First-principles data

crystal & space group & system & observed & theory & remark & result \\
\hline
TaBiO$_4$ & I4$_1$/a & - & - & WC & - & lowest optical phonon at the zone centre (negative if imaginary) 45.16 cm⁻¹ \\
Pt$_2$PdTe$_3$Se$_3$ & R3 & - & - & MACE-MPA-0 (machine-learned potential) & - & bulk modulus 59 GPa \\
Sr4TiSnO8 & C2/m & - & - & RS-DDH & - & calculated band gap 5.77 eV \\
VW$_2$B$_4$ & Immm & - & - & SCAN & doubtful: it includes the strain energy of another functional's geometry & energy of formation -0.46 eV per atom \\
VHf$_3$C$_4$ & I4/mmm & - & - & r2SCAN & - & volume 11.7 Å³ per atom \\
Eu$_6$STe$_5$ & C2/m & - & - & PBEsol & - & density of states within about 0.4 eV of the Fermi level 2.992 states/eV per atom; spin polarisation near the Fermi level 97.19 %; largest spin moment on one atom 6.835 μB \\
RbAsH & P$\bar{1}$ & - & - & r2SCAN+D4 & - & volume 25.6 Å³ per atom \\
ZnHg$_2$MgTe$_4$ & Pmm2 & - & - & PBEsol+D3(BJ) & doubtful: it includes the strain energy of another functional's geometry & energy of formation -0.28 eV per atom \\
Cu$_3$Ag$_2$ & C2/m & - & - & r2SCAN & - & mean distance from the Ag site to its 12 nearest neighbours 2.708 Å \\
γ-FeSi$_2$ & - & +2.4% biaxial strain in the (001) plane & unstrained FeSi2 (Cmce): band gap = 0.87 eV (direct, optical absorption) & MS2 & - & calculated band gap 0.00 eV \\
InCu$_2$Au & I$\bar{4}$m2 & - & - & r2SCAN & - & calculated band gap 0.00 eV \\
NaMgBi & R-3m & - & - & r2SCAN & - & energy of formation -0.50 eV per atom \\
La2Co2Al & Immm & - & - & MS-B86bl & - & energy of formation -0.18 eV per atom \\
K2AcLuSe4 & P2/m & - & - & mTASK & - & calculated band gap 3.89 eV \\
LuCsS$_2$O$_8$ & P$\bar{3}$m1 & - & - & r2SCAN & - & energy of formation -2.26 eV per atom \\
InGaAl2N4 & R3m & - & - & SevenNet-0 (machine-learned potential) & - & volume 12.2 Å³ per atom \\
Sn$_2$Hf$_2$Se$_3$S$_5$ & Cm & - & - & rVV10 & - & bulk modulus 35 GPa \\
Rb4ZnP2 & R-3m & - & - & BEEF-vdW & - & energy of formation -0.40 eV per atom \\
VNbF$_6$ & I4/mmm & - & - & r2SCAN & - & net moment 0.00 μB per atom \\
SrCaO2 & P4/mmm & on the lattice of CaCdO2 & - & LDA & - & lowest optical phonon at the zone centre (negative if imaginary) 131.9 cm⁻¹ \\
GaHg$_2$CuTe$_3$S & Cm & - & - & PET-OMat-S (machine-learned potential) & - & bulk modulus 43 GPa \\
PdRb$_2$AsP & P2$_1$/m & +2.4% biaxial strain in the (001) plane & - & HSE06 & - & calculated smallest direct gap 2.056 eV \\
Sr$_2$PoS & P4/mmm & - & - & RPA@r2SCAN & - & energy of mixing from SrPo and SrS in the Fm-3m structure 147.2 meV/atom \\
CdAu$_2$Ce & Fm$\bar{3}$m & - & - & LDA & doubtful: the average over energy may be far from the value at the Fermi level itself, and can even change the other way & density of states within about 0.2 eV of the Fermi level 2.127 states/eV per atom \\